First-principles data

Formula & Space group & Functional & Calculated electronic band gap [eV] \\
\hline
Hg2AsBr & #51 & HSE06+D3 & 1.2 \\